Calculated properties

Nb₄Au intermetallic (space group C2/m, monoclinic), (1 0 0) slab, 20.2 Å thick; r²SCAN; mean nearest-neighbor separation: 2.744 Å; film thickness t from the outermost nuclear positions: 18.91 Å; shortest nearest-neighbor distance: 2.744 Å
Mn₅Co intermetallic (space group P6̄2m, hexagonal), (101̄0) slab, 3.7 Å thick; PBEsol (remark: doubtful); mean nearest-neighbor separation: 2.287 Å; film thickness t from the outermost nuclear positions: 2.272 Å; shortest nearest-neighbor distance: 2.259 Å
ruthenium aluminum boride Ru₃Al₂B₂ (space group Cmmm, orthorhombic), (1 0 0) slab, 7.6 Å thick; r²SCAN; mean nearest-neighbor separation: 2.195 Å; film thickness t from the outermost nuclear positions: 6.145 Å; shortest nearest-neighbor distance: 1.818 Å
Y3Ni2Zn (space group P4/mmm), (101) surface, 6.5 Å film; r²SCAN; mean nearest-neighbor separation: 2.734 Å; film thickness t from the outermost nuclear positions: 5.372 Å; shortest nearest-neighbor distance: 2.602 Å
strontium bismuth oxide Sr₃Bi₂O (space group Cmcm, orthorhombic), (1 1 0) slab, 7.5 Å thick; r²SCAN; mean nearest-neighbor separation: 2.610 Å; film thickness t from the outermost nuclear positions: 6.783 Å; shortest nearest-neighbor distance: 2.217 Å
Y2Zn2Al (space group P4/mbm), (100) surface, 10.4 Å film; r²SCAN; mean nearest-neighbor separation: 2.742 Å; film thickness t from the outermost nuclear positions: 9.048 Å; shortest nearest-neighbor distance: 2.537 Å
potassium gadolinium sulfide KGdS₂ (space group R3̄m, rhombohedral), (112̄0) slab, 4.0 Å thick; PBEsol; mean nearest-neighbor separation: 2.717 Å; film thickness t from the outermost nuclear positions: 2.261 Å; shortest nearest-neighbor distance: 2.578 Å
CdSnSb2 (space group I-42d), (110) surface, 9.2 Å film; r²SCAN; mean nearest-neighbor separation: 2.800 Å; film thickness t from the outermost nuclear positions: 7.845 Å; shortest nearest-neighbor distance: 2.739 Å
hafnium telluride Hf₂Te₃ (space group R3̄, rhombohedral), (112̄0) slab, 10.3 Å thick; r²SCAN; mean nearest-neighbor separation: 2.817 Å; film thickness t from the outermost nuclear positions: 10.23 Å; shortest nearest-neighbor distance: 2.733 Å
Pt₃Ag₂ intermetallic (space group P3̄m1, trigonal), (101̄1) slab, 9.4 Å thick; r²SCAN; mean nearest-neighbor separation: 2.706 Å; film thickness t from the outermost nuclear positions: 9.426 Å; shortest nearest-neighbor distance: 2.644 Å
HgAs2 (space group P-3m1), (11-20) surface, 9.2 Å film; PBEsol; mean nearest-neighbor separation: 2.573 Å; film thickness t from the outermost nuclear positions: 7.670 Å; shortest nearest-neighbor distance: 2.468 Å
mercury phosphide HgP₂ (space group Cm, monoclinic), (112̄0) slab, 10.0 Å thick; r²SCAN; mean nearest-neighbor separation: 2.404 Å; film thickness t from the outermost nuclear positions: 8.255 Å; shortest nearest-neighbor distance: 2.144 Å
SrMgCu2Ga2 (space group P-3m1), (11-20) surface, 8.5 Å film; r²SCAN; mean nearest-neighbor separation: 2.631 Å; film thickness t from the outermost nuclear positions: 6.581 Å; shortest nearest-neighbor distance: 2.419 Å
BaVF6 (space group R-3m), (11-20) surface, 7.4 Å film; HSE06; mean nearest-neighbor separation: 1.948 Å; film thickness t from the outermost nuclear positions: 6.424 Å; shortest nearest-neighbor distance: 1.784 Å
potassium hexabromoosmate(IV) (K₂OsBr₆) (space group C2/m, monoclinic), (0 0 1) slab, 11.9 Å thick; HSE06; mean nearest-neighbor separation: 2.689 Å; film thickness t from the outermost nuclear positions: 9.603 Å; shortest nearest-neighbor distance: 2.442 Å
zirconium monosulfide (ZrS) (space group P4/nmm, tetragonal), (1 0 0) slab, 5.4 Å thick; r²SCAN (remark: doubtful: the cell's symmetry or starting geometry may have kept it from a lower structure); mean nearest-neighbor separation: 2.515 Å; film thickness t from the outermost nuclear positions: 3.817 Å; shortest nearest-neighbor distance: 2.407 Å